Computed values

[GW (G₀W₀@PBE)] 4H-CSi, pressurized to 6 GPa: theoretical smallest direct gap = 4.359 eV [measured: CSi (cubic, F-43m) at ambient pressure: smallest direct gap = 6.0 eV (300 K)]